First-principles data

DFT (PBEsol) run on vanadium dioxide, (100)-oriented film, about 11 Å thick, with S for the outermost O finished: work function φ = 5.81 eV
DFT (PBE) run on SrCO3 [Pnma], (110) surface, 8.4 Å film finished: surface energy σ = 0.59 J m-2
DFT-LDA run on Li2Y [Fd-3m], neutral Li-site vacancy, 24-atom cell finished: average displacement of first-nearest-neighbor atoms away from the defect site = -0.092 Å, largest host-atom relaxation distance = 0.096 Å
DFT-LDA run on Cd3Hg3S2Se4 [P3m1] finished: formation energy from the elements = -0.39 eV per atom
DFT (PBE) run on Hf6C5 [C2/m] finished: near-Fermi-level density of states (DOS, window half-width ≈ 0.4 eV) = 0.230 states/eV per atom
DFT (PBE) run on B2 TiZn [Pm-3m], (110) surface, 8.8 Å film finished: work function φ = 3.90 eV
PET-MAD-S 1.6+D3(BJ) (machine-learned potential) run on niobium phosphide(110) surface [I4_1md], 5.9 Å film finished: surface energy σ = 2.59 J m-2
PBE+D3(BJ) run on CuPt-ordered Ga0.5Al0.5As(11-20) surface, 14.0 Å film finished: conduction band minimum below the vacuum level = 4.33 eV